At the r²SCAN+rVV10 level, a freestanding (011)-oriented Hf0.5Zr0.5O2 thin film 8 cation layers thick, cut from the ferroelectric orthorhombic Pca2_1 phase (polar axis c, Hf and Zr in alternate planes, at -1.5% biaxial strain, bare, faces named by its polarization as cut) (remark: not checked against measurements; the film left that phase as it relaxed, and what it became depends on the search) shows an excess stress per surface in the direction of the 5.17 Å cell edge (positive values tensile) of -3.53 N/m, a surface excess stress per side of the slab, at right angles to the 5.17 Å cell axis (negative if compressive) of 10.66 N/m and an abs. excess shear stress (per face, along the 5.17 Å cell axis) of 0.22 N/m. At the ωB97M-V//ωB97X-D3(BJ) level, the gas-phase dissociation ZnEtI⁺ → ZnEt + I⁺ (remark: not checked against measurements) shows a D(0 K) of 4.58 eV. At the r²SCAN-D4//PBE0-D3(BJ) level, the gas-phase reaction Hf(nPr)(NMe2)3 → HfH(NMe2)3 + propene (remark: not checked against measurements) shows a HTS − H_reactants at 298 K, single step of 127.4 kJ/mol. At the HSE level, C_i near the SiO2/4H-SiC interface, polar (0001) and (000-1) faces (1.0 Å into the amorphous SiO2 from interface 1, the Si face, (0001), of 4H-SiC against SiO2, bonded to 1 H + 1 O + 1 Si at charge +2, bonded to 1 O + 3 Si at charge -2) (remark: one site in one model; the defect moves or rebonds away from this site) shows a total spin moment in charge state 0 of 0.00 Bohr magnetons, a nearest-neighbour distance of the C atom (C–H), q = 0 of 1.098 Å and an intrinsic atomic orbital (IAO) partial charge of C in charge state 0 of -0.56 e. At the transition-state theory on rev-vdW-DF2//r²SCAN+rVV10 level, tetrakis(dimethylamido)hafnium adsorbed on a full inhibitor layer of methanethiol (bound by MeSH → CH3S* + ½ H2; 6.3 per nm²) on bare Ru(0001) (1.57 nm² cell, gas at 10 Pa) (remark: not checked against measurements; with estimated vibrations) shows a log₁₀ of the equilibrium fractional surface coverage of the undissociated molecule at 250 °C, reactions excluded of -10.5. According to r²SCAN-D4/SMD//B3LYP-D4, the aqueous oxidation of the Si-Si bond of SiH2(OH)-Si(GeH3)3 (a cluster model of SiGe) by H2O2 (3 further explicit waters, etchant at 1 mol/L, multistep oxidation) (remark: this method missed its lab check) has a reactant-complex free energy at 25 °C, referenced to the free reactants of 16.7 kJ/mol, a ΔG(INT1, adduct) at 25 °C relative to separated reactants of 65.2 kJ/mol, a Gibbs free energy of the second intermediate (adduct) relative to the separated reactants at 25 °C of 40.1 kJ/mol, a Gibbs energy of the third transition state relative to the separated reactants (Si-O forms, Si-Si breaks, O-O breaks and 2 H transfers, 25 °C) of 52.5 kJ/mol and a ΔG(separated reactants → product complex) at 25 °C of -475.5 kJ/mol. At the transition-state theory on optB88-vdW//r²SCAN+rVV10 level, the reaction [C2H5O]* + MoO2Cl2 → Cl* + [C2H5O]MoO2Cl at a full inhibitor layer of ethanol (bound by EtOH → C2H5O* + ½ H2; 5.4 per nm²) on bare Co(0001) surface (lateral cell area 1.47 nm², under 10 Pa of gas) (remark: not checked against measurements; the separated products may be too high; with estimated vibrations) shows a −kB d ln k_des/d(1/T) of the gaseous product at 400 °C of 1.27 eV and a log10 k_des (k_des in s⁻¹) for the gaseous product at 400 °C of 8.9. At the r²SCAN+rVV10 level, Sn(NMe2)4 adsorbed on bare rutile SnO2(110) (molecular adsorption, coverage 0.78 nm⁻²) shows a slab deformation energy of 0.96 eV, a distortion energy of the adsorbate, E_dist,ads of 0.95 eV, an interaction energy of adsorbate and substrate frozen in their adsorbed geometries of -5.19 eV and an Ec^nl contribution to E_ads of -1.05 eV. At the PBEsol (partly with r²SCAN force constants) + T-matrix and Boltzmann transport level, Si replacing In in bixbyite In2O3 (space group Ia-3, cubic) (In(S6) site, q = +1, without phonon-carrier scattering, n_def = 1e20 cm⁻³) (remark: the same calculation in r2SCAN missed its lab check on dopants that give free carriers; the defect's scattering is probably a little low) shows a lattice thermal conductivity κL at 200 K of 19.3 W/m-K, a lattice thermal conductivity κL at 400 K of 8.67 W/m-K and a lattice thermal conductivity κL at 600 K of 5.85 W/m-K. At the r²SCAN level, ZnO (wurtzite, [V_O] = 2.08% of O sites, uncompensated) (single-domain configuration, supercell of Zn48O47, σij = 0 for all components) (remark: not checked against measurements) shows an elastic stiffness coefficient c11 (Voigt notation) of 202 GPa, an elastic stiffness coefficient c12 (Voigt notation) of 121 GPa, an elastic stiffness coefficient c13 (Voigt notation) of 106 GPa, an elastic stiffness coefficient c33 (Voigt notation) of 214 GPa and an elastic stiffness coefficient c44 (Voigt notation) of 38 GPa. At the HSE06 on r²SCAN+rVV10 geometries level, La-doped ferroelectric HfO2 (Pca21, 6.25% cation substitution, 1.56% of O sites vacant for charge compensation) with dopants filling adjacent (001) cation planes one after another (stress: 0, cell: Hf30La2O63, polarization switching: homogeneous, path: via tetragonal) (remark: the tetragonal structure is distorted) shows a theoretical band gap Eg (at the transition state) of 5.39 eV. At the HSE06 on r²SCAN geometries level, an O atom (bonded to 3 In and 1 Zn; 3.10 Å from the defect) at an O vacancy (charge +2; the missing O was bonded to 1 In, 1 Ga and 2 Zn; nearest metals Ga at 2.4 Å, In at 2.5 Å, Zn at 2.5 Å, Zn at 2.8 Å and Ga at 3.2 Å) in amorphous InGaZnO4 of low density (5.53 g/cm³) (remark: such values missed their lab check; a learned potential made the glass) shows a ¹⁷O QCC (C_Q) of 2.33 MHz. According to r²SCAN+rVV10 with PBEsol's Born charges and ε∞, SrTiO3 perovskite (1 In replacing Ti, 1 H interstitial, 8-f.u. cell) (lowest-energy config. found, stress = 0, SG P1, pseudocubic a ≤ b ≤ c, single domain, 0 K, const. strain) (remark: this method missed its lab check; the cell is polar, so this may be a frozen ferroelectric's response; omits the quantum motion that keeps real SrTiO3 non-polar) has a mean static dielectric constant ε0 of 85.9, a total (electronic + ionic) dielectric constant along a of 79.2, a static dielectric constant along b of 143 and a static permittivity parallel to the c axis of 35.4. At the r²SCAN ΔSCF level, the Cl-Cl pair (Cl_{Se}–Cl_{Se}) in 2H-WSe2 (2H polytype, at the measured lattice, charge 0, atom: W with 2 Cl at 2.52 to 2.53 Å, 4 Se at 2.55 Å and 2 W at 2.92 Å, 2.5 Å from the defect) (remark: such values missed their lab check, which had only other elements) shows a W 4f core-electron binding energy shift (ΔCEBE) relative to the pristine lattice of 0.30 eV, a W 4f initial-state CLS vs. defect-free bulk of 0.39 eV and a core-hole screening component of the tungsten 4f XPS chemical shift vs. the defect-free crystal of -0.09 eV. At the harmonic transition-state theory on RPBE//rev-vdW-DF2 level, SiHI2* → SiHI* + I* on C49 TiSi2(021) (Si-terminated, a < c < b setting) (remark: the surface itself rearranges; the saddle has no imaginary mode on a rigid slab) shows a decadic logarithm of the forward rate coefficient in s⁻¹ at 200 °C of 12.2, a decadic logarithm of the forward rate coefficient in s⁻¹ at 300 °C of 12.2 and a decadic logarithm of the forward rate coefficient in s⁻¹ at 400 °C of 12.2. According to HSE06-D3//r²SCAN+rVV10, HNMe2 adsorbed on amorphous SiO2 with 4.1 OH per nm² (molecular adsorption, coverage 0.69 nm⁻²) (remark: the same calculation in r2SCAN+rVV10 missed its lab check; one small patch, and a learned potential made the glass; the surface is metastable, as it has a lower form; at best metastable, as a reacted form is lower in r2SCAN+rVV10) has an adsorption energy (negative if bound) of -0.99 eV. According to transition-state theory on rev-vdW-DF2//r²SCAN+rVV10, RuO4 adsorbed on a full inhibitor layer of hexafluoroacetylacetone (enol) (bound by Hhfac → C5HO2F6* + ½ H2; 2.7 per nm²) on bare Cu(111) (1.48 nm² cell) (remark: not checked against measurements; the inhibitors move aside, over an unknown barrier; with estimated vibrations) has an Arrhenius activation energy of molecular desorption at 250 °C of 2.45 eV, a base-10 logarithm of the rate constant for desorption of the intact molecule in s⁻¹ at 150 °C of -12.2, a base-10 logarithm of the rate constant for desorption of the intact molecule in s⁻¹ at 250 °C of -6.6 and a base-10 logarithm of the rate constant for desorption of the intact molecule in s⁻¹ at 350 °C of -2.8. At the RPBE on r²SCAN geometries level, F on Si's site at the stacking fault on (0001) in TaSi2 (space group P6222) (with a shift of 1/6[2-1-10]) (remark: not checked against measurements; a lower structure may be missing) shows a ΔE_seg (site adjacent to the fault plane, nearest position, negative = segregation favored) of -0.392 eV. According to HSE06 on r²SCAN geometries, an In atom (with a share of the trapped electrons; neighbours O at 2.15, 2.19, 2.23, 2.36 and 2.64 Å; nearest metal In at 3.07 Å; 3.87 Å from the defect) at interstitial H (charge -1; as a hydroxyl; nearest metals Ga at 2.5 Å, Ga at 2.6 Å, In at 2.8 Å, Ga at 3.1 Å and Ga at 3.1 Å) in In-Ga-Zn oxide (amorphous, 2:1:1 metal atomic ratio) (remark: such values missed their lab check, which had only other elements; a learned potential made the glass; it may ionize in a larger cell; metals trap two of the electrons, and in HSE06 such forms are almost never as stable as charge +1; includes a lasting rearrangement of the glass; the sign means little, as η is near 1) has a ¹¹⁵In quadrupolar coupling constant C_Q of 220 MHz and a η (EFG) of 0.95. At the r²SCAN+rVV10 level, the band of the Si-H stretch of SiH2 bonded to two Si (the higher in wavenumber of 2 such; one mode per cell) at the reacting site before the step Cl* + H* → HCl(g) (with both atoms from the first of two neighbouring top atoms that aren't dimerised (SiH-Cl and SiH-H); each site atom also has an outer H) on (001) face of silicon (2×1 structure, rest of the surface covered with H) (supercell cross-section 2.4 nm²) shows a mean bond distance of the stretching bonds of 1.482 Å and an interatomic force constant along the bond axis, from the Cartesian Hessian of 16.8 eV/Å². According to r²SCAN, ZrBe2 (space group P6/mmm, hexagonal) (cell and coordinates from the r²SCAN meta-GGA) (remark: the lattice has imaginary phonons at 295 K in one or more functionals) has a ballistic conductance per unit area across the (0001) plane of 0.940 ×10¹⁵ S/m², a ballistic conductance per unit area across the (10-10) plane of 0.641 ×10¹⁵ S/m², a ballistic conductance per unit area across the (11-20) plane of 0.659 ×10¹⁵ S/m² and a ballistic conductance per unit area across the (10-11) plane of 0.835 ×10¹⁵ S/m². According to harmonic transition-state theory on r²SCAN+rVV10//rev-vdW-DF2, the loss of one O atom from adsorbed MoOBr2 to the Mo(321) surface, leaving MoBr2* and O* (remark: the same calculation in rev-vdW-DF2 missed its lab check on barriers; further bonds break past the saddle) has a log10(k_rev/s⁻¹) at 300 °C, per site at unit coverages of 5.7. According to r²SCAN+rVV10, initially clean TiN(100) after adsorption of 2.8 O atoms per nm² (0.71 nm^2 surface supercell) (remark: a rebuilt layer, which a real surface needn't reach; from a provisional projection) has an avg. ICOHP (Ti–N back bonds, intact), before modification, surface Ti binding 1 added O of -3.39 eV and a back-bond strength as mean ICOHP after modification, intact Ti–N bonds of surface Ti bonded to 1 added O of -2.67 eV. At the r²SCAN with semicore states level, an O atom (bonded to 4 In at 2.15 to 2.31 Å) in amorphous InGaO_x (In/Ga = 3/1) (pristine structure from quench run 3) (remark: such values missed their lab check; a learned potential made the glass) shows a ¹⁷O QCC (C_Q) of 2.25 MHz.